Task: estimate the PBEsol result for the (11$\bar{2}$0) facet of As$_3$In$_4$N (R3m) (d$_{slab}$ = 8.1 Å).
Answer: valence band maximum below the vacuum level 4.98 eV

Task: estimate the HSE06 result for the (11-20) surface of SrAlSnH (P3m1) (4.5 Å film).
Answer: valence band maximum below the vacuum level 3.94 eV

Task: estimate the PBEsol result for a two-dimensional crystal of GaIn$_3$Se$_4$ (remark: doubtful).
Answer: valence band maximum below the vacuum level 5.92 eV

Q: What does PBEsol give for the (1 0 0) facet of zirconium titanate (ZrTiO$_4$) (Pmn2$_1$) (d$_{slab}$ = 3.9 Å)?
A: The valence band maximum below the vacuum level is 7.61 eV.